SrZrB4C4 (P4/m) was studied in PET-OMAD-S (machine-learned potential), where its volume equals 10.0 Å³ per atom. Nb2Mo2Se5Te3 (Pm) was studied in LDA, where its density of states within about 0.4 eV of the Fermi level equals 0.436 states/eV per atom. HfV (P-6m2, #187) was studied in GGA-PBE, where its density of states within about 0.2 eV of the Fermi level equals 1.399 states/eV per atom, its mean Fermi velocity equals 2.413 10⁵ m/s, its spin polarisation near the Fermi level equals 48.06 % and its largest spin moment on one atom equals 0.950 μB. Fe3CoMn2 (P3m1, #156) was studied in GGA-PBE, where its density of states within about 0.2 eV of the Fermi level equals 1.319 states/eV per atom. Within HSE06@PBE, MgCdZn2O4 (P3m1, #156) is found to have a computed band gap of 1.92 eV. Mg2CdZn3O6 (P3m1) was studied in GGA-PBEsol, where its computed band gap equals 0.39 eV. Within PBE+D3(BJ), epsilon-indium(II) selenide is found to have a volume of 29.3 Å³ per atom. Within r²SCAN, In5Al2GaS8 (C2, #5) is found to have a volume of 23.6 Å³ per atom.